DFT results

Cd5OS4 in I-4m2, In_Cd, site 4e at 0 0 0.22 by r2SCAN with HSE06 band edges -> charge-state transition level (0/+1) referenced to the VBM 1.72 eV, donor ionization energy (0/+1) 0.02 eV
Zr3O3N2 in Cm, Vac_O, site 2a at 0.9 0 0.55 by HSE06 (remark: further charges may be stable) -> charge-state transition level (+1/+2) referenced to the VBM 2.31 eV, charge-state transition level (+1/+2) under the CBM 1.57 eV, charge-state transition level (0/+1) referenced to the VBM 2.94 eV, donor ionization energy (0/+1) 0.93 eV
Ba5SrO6 in C2/m, H_i by r2SCAN with HSE06 band edges -> charge-state transition level (-1/+1) referenced to the VBM 2.75 eV, charge-state transition level (-1/+1) under the CBM 0.73 eV
PdGeS3 in C2/m, S vacancy, site 4i at 0.42 0 0.71 by r2SCAN+rVV10 with HSE06 band edges -> acceptor ionization energy (-1/0) 1.73 eV, charge-state transition level (-1/0) under the CBM 0.49 eV, charge-state transition level (-2/-1) referenced to the VBM 2.09 eV, charge-state transition level (-2/-1) under the CBM 0.13 eV